Q: What does r2SCAN give for zinc blende cadmium telluride [F-43m, No. 216] (under uniaxial strain of +2% in the [001] direction)?
A: The elastic strain energy is 0.980 meV atom⁻¹ and the stress along the uniaxial loading direction (positive for tension) is 0.503 GPa.

Q: What does r2SCAN give for Cd4SeTe5Zn2 [P3m1, No. 156] (-1.5% (0001) biaxial strain)?
A: The elastic strain energy is 3.672 meV atom⁻¹ and the mean in-plane stress σ∥ (positive = tensile) is -1.250 GPa.